Calculated properties

GaAl3Sb4 (Pmm2); PET-MAD-S 1.6 (machine-learned potential); heat of formation -0.25 eV atom⁻¹
HfTiSe4 (C2/c, monoclinic); r2SCAN+rVV10; heat of formation -1.41 eV atom⁻¹
Tl2BaSn2Te4 (C2/m, monoclinic); hybrid DFT (HSE06); heat of formation -0.65 eV atom⁻¹
BaSrAuP (F-43m, cubic); MACE-MPA-0 (machine-learned potential); heat of formation -0.87 eV atom⁻¹